Within r2SCAN, Ti₃Ru₄Al [I4/mmm] is found to have an average Ti Bader charge of 1.45 e, an average Ru Bader charge of -1.55 e and an average Al Bader charge of 1.84 e.
BaPdAs [I4₁md] was studied in r2SCAN+rVV10, where its Ba 5p electron count per atom (filled states) equals 6.0, its Ba 5p-band center vs. E_F (occupied states) equals -13.08 eV, its Pd 4d electron count per atom (filled states) equals 9.4, its Pd 4d-band center vs. E_F (occupied states) equals -2.80 eV, its As 4s electron count per atom (filled states) equals 1.7 and its As 4s-band center vs. E_F (occupied states) equals -10.43 eV.